DFT results

At the DD-PBE0 on HSE06 geometries level, the complex formed by a magnesium atom occupying an aluminum lattice site and a magnesium atom occupying an aluminum lattice site in sapphire (Al2O3) (charge -1, spin 1/2, about C1 symmetry, nucleus: Al with 6 O at 1.83 to 1.95 Å, 1.95 Å from the atom with the most spin) shows a ²⁷Al quadrupolar coupling constant of 2.47 MHz and a net spin within the atom's Voronoi cell of -0.006 electrons. At the HSE06 level, the complex formed by an yttrium atom occupying an aluminum lattice site and a germanium atom occupying an aluminum lattice site in AlN (charge 0, spin 1/2, about C1 symmetry, nucleus: Al with 4 N at 1.87 to 1.89 Å, 3.17 Å from the atom with the most spin) (remark: this charge is never the stable one) shows a ²⁷Al quadrupolar coupling constant of 1.64 MHz, a nuclear quadrupole coupling asymmetry η of 0.29, a net spin within the atom's Voronoi cell of 0.014 electrons, a spin-up minus spin-down s occupation in the atom's PAW sphere of 0.003 electrons, a p-projected spin magnetization within the atom's PAW sphere of 0.004 electrons and an integrated d spin density inside the atomic PAW sphere of 0.002 electrons.